| compound | space group | system | functional | result |
|---|---|---|---|---|
| ferroelectric LiTaO3 | R3c | Co on Li's site | r2SCAN meta-GGA | Q_Bader(Co), q = +5 1.78 e; Q_Bader(Co), q = +4 1.75 e; Q_Bader(Co), q = +3 1.68 e; Q_Bader(Co), q = +2 1.50 e; Q_Bader(Co), q = +1 1.39 e; Q_Bader(Co), q = 0 1.00 e |
| ordered Mg0.125Zn0.875Se | F-43m | Co incorporated on the Zn sublattice (CoZn), ordered alloy, Wyckoff position 4b, coordinated by 4 Se at an average distance of 2.47 Å | r2SCAN meta-GGA | Q_Bader(Co), q = 0 0.84 e; Q_Bader(Co), q = -1 0.55 e |
| anatase TiO2 | I41/amd | Co on Ti's site | r2SCAN meta-GGA | Q_Bader(Co), q = +4 1.80 e; Q_Bader(Co), q = +1 1.82 e; Q_Bader(Co), q = 0 1.74 e; Q_Bader(Co), q = -1 1.58 e; Q_Bader(Co), q = -2 1.48 e |